Calculated properties

compound, symmetry, method, result
MnTiN2, P-3m1, r²SCAN, density 5.69 g/cm³; energy above competing phases 25 meV/atom; cohesive energy 5.62 eV/atom; states at Fermi level 0.29 per eV per atom
NaCu2O4, I4_1/a, r²SCAN+U+rVV10, density 4.65 g/cm³; states at Fermi level 0.376 per eV per atom
Ta2V2WMo2As2, I4/mmm, r²SCAN+rVV10, density 11.65 g/cm³; cohesive energy 6.14 eV/atom; states at Fermi level 0.50 per eV per atom
Co2Fe2O3N, Cmm2, r²SCAN, shear modulus 36 GPa; Young's modulus 99 GPa